Calculated properties

With r2SCAN+rVV10, we obtain for I substituting for Te (site 4 of 5) in HfSeTe (Cm) (1 in 10) (remark: doubtful: it includes the strain energy of another functional's geometry) a substitutional energy of -0.32 eV.
With r2SCAN+rVV10+SOC, we obtain for AuLiC2 (P-6m2, no. 187) (remark: doubtful: it includes the strain energy of another functional's geometry) a formation energy per atom of 0.20 eV/atom.
Calculations on calcium dioxide (Immm, no. 71) with optB88-vdW yield a V/N of 13.0 Å3/atom.
With SCAN, we obtain for Mg2ZnNiO4 (Cmmm) (remark: not the ground state; doubtful: it includes the strain energy of another functional's geometry) a formation energy referenced to the Cmmm phases of Mg3NiO4 and Zn3NiO4 of -4.725 meV per atom.
With r2SCAN, we obtain for an IrSr2O3(100) slab (Immm, no. 71) (slab thickness = 3.6 Å) (remark: doubtful) a work function of 2.24 eV.
With rev-vdW-DF2, we obtain for BiSeCl (Pnma) a V/N of 28.0 Å3/atom.
Calculations on a Cu5Au(100) slab (Cmmm, no. 65) (slab thickness = 9.2 Å) with PET-OMat-S (machine-learned potential) yield a specific surface energy of 1.44 J/m^2.
Calculations on the (100) surface of YCo2Ge2 (P4/nmm) (4.0 Å film) with r2SCAN yield an average nearest-neighbor distance ⟨dNN⟩ of 2.408 angstrom, a film thickness (nucleus to nucleus) of 2.345 angstrom and a shortest interatomic contact of 2.317 angstrom.
With r2SCAN, we obtain for Mn substituting for Cu in Ba2MgCu2 (P4/mbm) (12.5% Mn) a lattice parameter a of 8.386 angstrom, a cell length c of 4.477 angstrom, an average distance from the dopant atom to the nearest neighboring atom of 2.516 angstrom and a relative change in volume per atom of 3.086 %.
With HSE06, we obtain for a Ni2Co3Si5(110) slab (P4/mmm, no. 123) (slab thickness = 7.9 Å) an electronic DOS in a window of about ±0.2 eV centered on the Fermi energy of 0.305 states/eV per atom.
Calculations on the point defect Cu_Pt (next to 4 Co and 8 Fe) in Pt3CoFe4 (C2/m, no. 12) (sublattice concentration 1/12) with PBEsol yield an electronic DOS in a window of about ±0.4 eV centered on the Fermi energy of 0.901 states/eV per atom, a spin polarization around the Fermi energy of -32.32 %, a net magnetic moment of the simulation cell (spin only) of 53.53 Bohr magnetons and a largest on-site spin moment of 2.788 Bohr magnetons.
With HSE06, we obtain for the neutral point defect V_Te (site 2 of 6) in Cd2PbTe3 (Cm, no. 8) (supercell size: 36 atoms) a computed maximum gap around the Fermi energy of 1.401 eV and a computed energy separation between the highest filled and lowest empty states of 1.401 eV.